Simulation summary

When an ordered monolayer of the thiol C12H26S (R-SH → RS* + ½ H2, R = dodecyl) on clean Cu(111) (5.21 molecules/nm², 2 per cell) is calculated with r2SCAN+rVV10 on rev-vdW-DF2 geometries (remark: not checked against measurements), the substrate work function before coating is 4.95 eV.